First-principles data

Crystal	Space group	Functional	Result	lab value
Zr6AgAu	Pm-3	PET-MAD-S 1.6 (machine-learned potential)	G<sub>H</sub> 38.33 GPa; Hill Young's modulus E<sub>H</sub> 102.1 GPa; elastic stiffness constant C<sub>11</sub> 171.6 GPa; elastic stiffness constant C<sub>12</sub> 65.70 GPa; elastic stiffness constant C<sub>44</sub> 30.82 GPa; Poisson's ratio (Hill) 0.332	-
CaB6	Pm-3m	r2SCAN+D3(BJ)	G<sub>H</sub> 93.58 GPa; Hill Young's modulus E<sub>H</sub> 234.3 GPa; elastic stiffness constant C<sub>11</sub> 459.9 GPa; elastic stiffness constant C<sub>12</sub> 6.29 GPa; elastic stiffness constant C<sub>44</sub> 46.69 GPa; Poisson's ratio (Hill) 0.252	Young's modulus 451 GPa (CaB6 type)
ScTi<sub>2</sub>FeO<sub>6</sub>	R3	SevenNet-l3i5 (machine-learned potential)	G<sub>H</sub> 36.30 GPa; Hill Young's modulus E<sub>H</sub> 101.7 GPa; elastic stiffness constant C<sub>11</sub> 259.4 GPa; elastic stiffness constant C<sub>12</sub> 152.6 GPa; elastic stiffness constant C<sub>13</sub> 127.8 GPa; elastic stiffness constant C<sub>33</sub> 208.6 GPa	-
FeCoNi<sub>6</sub>	Pmm2	MEAM (force field)	G<sub>H</sub> 84.52 GPa; Hill Young's modulus E<sub>H</sub> 220.0 GPa; Poisson's ratio (Hill) 0.302; isotropic aggregate V<sub>P</sub> 5.849 km/s; polycrystalline transverse sound velocity 3.117 km/s; Debye temperature Θ<sub>D</sub> from the average sound velocity 464.2 K	-
RhCo<sub>6</sub>Pt	P-6m2	PET-OMat-S (machine-learned potential)	G<sub>H</sub> 85.40 GPa; Hill Young's modulus E<sub>H</sub> 204.9 GPa; elastic stiffness constant C<sub>11</sub> 223.4 GPa; elastic stiffness constant C<sub>12</sub> 65.69 GPa; elastic stiffness constant C<sub>13</sub> 42.71 GPa; elastic stiffness constant C<sub>33</sub> 276.9 GPa	-
Pt<sub>2</sub>Cu<sub>7</sub>	Immm	MACE-MPA-0 (machine-learned potential)	G<sub>H</sub> 52.78 GPa; Hill Young's modulus E<sub>H</sub> 142.1 GPa; Poisson's ratio (Hill) 0.346; isotropic aggregate V<sub>P</sub> 4.342 km/s; polycrystalline transverse sound velocity 2.105 km/s; Debye temperature Θ<sub>D</sub> from the average sound velocity 300.0 K	-
SrCuO<sub>2</sub>	Cmmm	SevenNet-l3i5 (machine-learned potential)	G<sub>H</sub> 38.66 GPa; Hill Young's modulus E<sub>H</sub> 102.5 GPa; Poisson's ratio (Hill) 0.325; isotropic aggregate V<sub>P</sub> 5.192 km/s; polycrystalline transverse sound velocity 2.643 km/s; Debye temperature Θ<sub>D</sub> from the average sound velocity 368.1 K	-
Li<sub>2</sub>C<sub>2</sub>N<sub>2</sub>TeSe	P3m1	MACE-MPA-0 (machine-learned potential)	G<sub>H</sub> 6.17 GPa; Hill Young's modulus E<sub>H</sub> 16.70 GPa; elastic stiffness constant C<sub>11</sub> 25.83 GPa; elastic stiffness constant C<sub>12</sub> 15.22 GPa; elastic stiffness constant C<sub>13</sub> 11.86 GPa; elastic stiffness constant C<sub>33</sub> 42.71 GPa	-
Cu<sub>4</sub>CdHgCl<sub>8</sub>	Amm2	PET-OMat-S (machine-learned potential)	G<sub>H</sub> 6.42 GPa; Hill Young's modulus E<sub>H</sub> 16.98 GPa; Poisson's ratio (Hill) 0.323; isotropic aggregate V<sub>P</sub> 2.457 km/s; polycrystalline transverse sound velocity 1.257 km/s; Debye temperature Θ<sub>D</sub> from the average sound velocity 143.7 K	-
monoclinic ordered In<sub>0.5</sub>Ga<sub>0.5</sub>AlO<sub>3</sub>	Cm	DFT (PBEsol)	G<sub>H</sub> 33.86 GPa; Hill Young's modulus E<sub>H</sub> 91.89 GPa; Poisson's ratio (Hill) 0.357; isotropic aggregate V<sub>P</sub> 5.347 km/s; polycrystalline transverse sound velocity 2.521 km/s	-
LiAg<sub>2</sub>VS<sub>3</sub>Se	Cm	r2SCAN meta-GGA	G<sub>H</sub> 7.79 GPa; Hill Young's modulus E<sub>H</sub> 20.51 GPa; Poisson's ratio (Hill) 0.316; isotropic aggregate V<sub>P</sub> 2.901 km/s; polycrystalline transverse sound velocity 1.504 km/s	-
ZrNbW	Imma	PET-OMAD-S (machine-learned potential)	G<sub>H</sub> 41.38 GPa; Hill Young's modulus E<sub>H</sub> 114.6 GPa; Poisson's ratio (Hill) 0.385; isotropic aggregate V<sub>P</sub> 4.517 km/s; polycrystalline transverse sound velocity 1.957 km/s; Debye temperature Θ<sub>D</sub> from the average sound velocity 247.3 K	-